Computed values

Within VASP (PBEsol, Makov-Payne), threefold vacancy beside Sc in HfO2 at Δμ(O) = −2 eV is found to have a relaxation energy for the first trapped electron of 1.04 eV and an E_binding of 0.920 eV.
Within VASP (PBEsol, Makov-Payne), O on a fourfold site next to Sn and Nb in Y2O3 at a relative chemical potential Δμ(O) of −3 eV is found to have a relaxation energy for the first trapped electron of 1.12 eV, a first-electron optical trap depth of 2.88 eV and a U (correlation energy) of -0.415 eV.